Simulation summary

gaseous AsCl2(hmds) (name: (bis(trimethylsilyl)amino)dichloroarsine) was studied in ωB97X-D3(BJ), where its net Hirshfeld charge on the As atom equals 0.38 e, its Hirshfeld q$_{min}$(Cl) equals -0.15 e, its most positive chlorine Hirshfeld atomic charge equals -0.13 e and its Hirshfeld charge on the bis(trimethylsilyl)amido ligand equals -0.09 e.